DFT results

r²SCAN run on K2Zn2PAs [P-6m2] finished: formation enthalpy = -0.6 eV/atom
PET-OMat-S+D3(BJ) (machine-learned potential) run on CdI3 [C2] (remark: doubtful: it relaxed to a cell whose proportions differ from the given one's by over 8%) finished: V/N = 41 Å^3/atom